First-principles data

When GaAlSc₂N₄ (P2/m) (2/2 superlattice) is calculated with SevenNet-0 (machine-learned potential), the bulk modulus is 229 GPa.
We ran PET-OMAD-S (machine-learned potential) on Sn₂AuSb₂ (Pban) (2/2 superlattice) and found that its formation energy is -0.01 eV per atom.